| Crystal | Symmetry | System | Functional | Result | experiment |
|---|---|---|---|---|---|
| ordered BeTe₀.₈Se₀.₂ | I-4m2 | - | r²SCAN+rVV10 | crystallographic density Dx 4.95 g/cm³; formation energy with respect to competing phases 23 meV atom⁻¹; cohesion energy 3.75 eV per atom | - |
| Hg₂GaSCl₂ | C2/m | (111) face | DFT-r2SCAN | γ_surf 0.05 J m⁻² | - |
| InGeSbTe₄ | Pnma | - | DFT-HSE06 | calculated Eg 0.31 eV | - |
| ZnGa₂GeN₄ | I-4 | - | DFT-r2SCAN | ε_elec from r2SCAN 5.59 | - |
| Y₃InRh₄O₁₂ | Pm | gap: HSE06 | Meep, on r²SCAN with the gap of HSE06 | mask's best-focus shift between two pitches 12.1 nm; dense-line contrast of the mask 100 % | - |
| LiCu₂Mn₅Te₈ | P-4m2 | - | DFT-r2SCAN | crystallographic density Dx 5.05 g/cm³; formation energy with respect to competing phases 77 meV atom⁻¹; cohesion energy 3.17 eV per atom; density of states at the Fermi energy 0.43 per eV per atom | - |
| ScOBr | Pnma | - | r²SCAN+rVV10 | calculated Eg 3.69 eV | - |
| hexagonal Li₂O₂ | - | - | rev-vdW-DF2 | crystallographic density Dx 2.34 g/cm³; formation energy with respect to competing phases -40 meV atom⁻¹ | density 2.36 g/cm³ (hexagonal) |
| YBiO₃ | R3c | - | Boltzmann equation in r²SCAN | ratio of coherence conductivity κc to total lattice thermal conductivity κL at room temperature (BTE with the r2SCAN functional) 11.17 %; lattice thermal conductivity anisotropy ratio κ_max/κ_min at room temperature (BTE, r2SCAN) 1.02; κ_lat along the lowest-conductivity axis (T = 300 K, BTE, r²SCAN) 3.36 W m-1 K-1; mean phonon Γ/ω at room temperature (r2SCAN BTE) 4.06 %; r²SCAN-calculated mean κph at room temperature 3.39 W m-1 K-1 | - |
| Cs₄TiSiAs₄ | I222 | temperature: 900, bands: hse06, carriers: holes, doping: 19 | phonons at Γ and the response to a field (r²SCAN) | static relative permittivity supplied to AMSET 10.5; effective POP energy 13 meV | - |
| Hf₂WC₃ | R-3m | - | DFT-r2SCAN | compression modulus 289 GPa | - |
| Ba2Cu2O5 | Pna21 | - | derived from AMSET without the carriers' screening of phonons (r²SCAN's bands fitted to HSE06's, with spin-orbit coupling), and from the phonons' Boltzmann equation (r²SCAN+U) | p-type zT_max at room temperature using the computed κ_lat 0.02 | - |